We ran r2SCAN+U+rVV10 on CuTcAsO7 (space group P-1) and found that its bulk modulus is 58 GPa.